Calculated properties

According to HSE06 on r2SCAN+rVV10 geometries, layered hexagonal (held flat) Al0.83Sc0.17N with La on 4.17% of the cation sites (stress-free, one quasi-random Al38Sc8La2N48 cell) (remark: not checked against measurements) has an energy difference from the wurtzite phase, E − E<sub>wurtzite</sub> of 199.6 meV per formula unit.
According to PBEsol ΔSCF on r2SCAN+rVV10 geometries, an F atom (in a molecule with no bond to the surface; bonded to H; accepting an H bond from N, donating an H bond to N) of intact adsorbed HF on Si<sub>3</sub>N<sub>4</sub>(0001) (β phase, NH<sub>2</sub>: 6.0 nm⁻², NH: 6.0 nm⁻²) (adsorption density 0.67 nm⁻²) (remark: its lab check passed, but had no case like this) has a F 1s binding energy (referenced to the vacuum level of the adsorbate-free surface, calibrated to one measured line) of 688.93 eV.